In4SbBi3 (I4mm) by DFT-PBE -> energy relative to the Pmma ordering with 25% unlike pairs 1.476 meV/atom